monoclinic Ag2CdGeSSe3 (Cm, monoclinic); DFT-HSE06; ⟨d⟩ from the Cd site to its 4 NNs 2.663 Å